First-principles data

AuPdMgBa (R3m)
functional: DFT-r2SCAN
Bader volume averaged over Ba sites: 29.3 Å3
Bader volume averaged over Mg sites: 8.3 Å3
Bader volume averaged over Pd sites: 32.0 Å3
Bader volume averaged over Au sites: 34.6 Å3

Fe4MgP12O36 (P1)
functional: r²SCAN+U
Bader volume averaged over Mg sites: 4.7 Å3
Bader volume averaged over Fe sites: 8.5 Å3
Bader volume averaged over P sites: 2.8 Å3
Bader volume averaged over O sites: 15.3 Å3

K2VCl6 (Immm)
functional: r²SCAN+U+rVV10
Bader volume averaged over K sites: 20.9 Å3
Bader volume averaged over V sites: 8.2 Å3
Bader volume averaged over Cl sites: 28.8 Å3

TlAs4F13 (I-4)
functional: DFT-r2SCAN
Bader volume averaged over Tl sites: 30.9 Å3
Bader volume averaged over As sites: 14.7 Å3
Bader volume averaged over F sites: 15.2 Å3

C8H14O6 (P21)
functional: r²SCAN+rVV10
Bader volume averaged over C sites: 6.4 Å3
Bader volume averaged over H sites: 5.3 Å3
Bader volume averaged over O sites: 14.7 Å3

Co2SiO4 (Imma)
functional: r²SCAN+U
Bader volume averaged over Co sites: 8.7 Å3
Bader volume averaged over Si sites: 2.9 Å3
Bader volume averaged over O sites: 12.2 Å3

Na3NpO6 (P21/c)
functional: DFT-r2SCAN
Bader volume averaged over Na sites: 8.8 Å3
Bader volume averaged over Np sites: 13.6 Å3
Bader volume averaged over O sites: 16.1 Å3

Sc5Mg2Pd2Ag (P4/mbm)
functional: DFT-r2SCAN
Bader volume averaged over Sc sites: 14.2 Å3
Bader volume averaged over Mg sites: 17.2 Å3
Bader volume averaged over Pd sites: 37.7 Å3
Bader volume averaged over Ag sites: 35.6 Å3

NaTiVO5 (C2/c)
functional: DFT-r2SCAN
Bader volume averaged over Na sites: 8.7 Å3
Bader volume averaged over Ti sites: 6.9 Å3
Bader volume averaged over V sites: 7.4 Å3
Bader volume averaged over O sites: 15.2 Å3

La6Ag2O (P21/c)
functional: DFT-r2SCAN
Bader volume averaged over La sites: 31.0 Å3
Bader volume averaged over Ag sites: 33.8 Å3
Bader volume averaged over O sites: 13.3 Å3

NiCrO4·H2O (C2/c)
functional: r²SCAN+U
Bader volume averaged over Ni sites: 8.7 Å3
Bader volume averaged over Cr sites: 7.1 Å3
Bader volume averaged over O sites: 15.1 Å3
Bader volume averaged over H sites: 1.7 Å3

Cr3Mo13 (Amm2)
functional: DFT-r2SCAN
Bader volume averaged over Mo sites: 15.8 Å3
Bader volume averaged over Cr sites: 12.2 Å3

PtBa2Sb3 (Fmmm)
functional: r²SCAN+rVV10
Bader volume averaged over Ba sites: 28.5 Å3
Bader volume averaged over Pt sites: 31.8 Å3
Bader volume averaged over Sb sites: 35.7 Å3

CuTlK2Br4 (Cmcm)
functional: r²SCAN+rVV10
Bader volume averaged over K sites: 20.7 Å3
Bader volume averaged over Tl sites: 34.0 Å3
Bader volume averaged over Cu sites: 16.3 Å3
Bader volume averaged over Br sites: 40.4 Å3

ZrCuTe2 (P21/m)
functional: r²SCAN+rVV10
Bader volume averaged over Cu sites: 14.8 Å3
Bader volume averaged over Zr sites: 15.9 Å3
Bader volume averaged over Te sites: 34.1 Å3

V12RhAl3 (Pmmm)
functional: DFT-r2SCAN
Bader volume averaged over V sites: 12.7 Å3
Bader volume averaged over Rh sites: 20.3 Å3
Bader volume averaged over Al sites: 14.6 Å3

Cs5SbSe4Cl2 (Amm2)
functional: r²SCAN+rVV10
Bader volume averaged over Cs sites: 39.5 Å3
Bader volume averaged over Sb sites: 22.4 Å3
Bader volume averaged over Se sites: 43.4 Å3
Bader volume averaged over Cl sites: 38.6 Å3

PtPd2Y5 (I4/mcm)
functional: DFT-r2SCAN
Bader volume averaged over Y sites: 18.5 Å3
Bader volume averaged over Pd sites: 30.5 Å3
Bader volume averaged over Pt sites: 42.0 Å3

Sn2In2Au7Ag (I4/mmm)
functional: DFT-r2SCAN
Bader volume averaged over Ag sites: 15.3 Å3
Bader volume averaged over Au sites: 22.4 Å3
Bader volume averaged over In sites: 25.3 Å3
Bader volume averaged over Sn sites: 23.3 Å3

CaPtCd (Pnma)
functional: DFT-r2SCAN
Bader volume averaged over Ca sites: 13.9 Å3
Bader volume averaged over Pt sites: 30.8 Å3
Bader volume averaged over Cd sites: 21.6 Å3

AgKH2 (I-42d)
functional: DFT-r2SCAN
Bader volume averaged over K sites: 21.0 Å3
Bader volume averaged over Ag sites: 25.2 Å3
Bader volume averaged over H sites: 8.8 Å3

TiInSe2 (R3m)
functional: DFT-r2SCAN
Bader volume averaged over In sites: 28.7 Å3
Bader volume averaged over Ti sites: 9.8 Å3
Bader volume averaged over Se sites: 27.6 Å3

TiV2W (F-43m)
functional: DFT-r2SCAN
Bader volume averaged over Ti sites: 10.5 Å3
Bader volume averaged over V sites: 12.6 Å3
Bader volume averaged over W sites: 24.2 Å3

ScLa3O (Pm-3m)
functional: r²SCAN+rVV10
Bader volume averaged over La sites: 30.9 Å3
Bader volume averaged over Sc sites: 27.7 Å3
Bader volume averaged over O sites: 12.5 Å3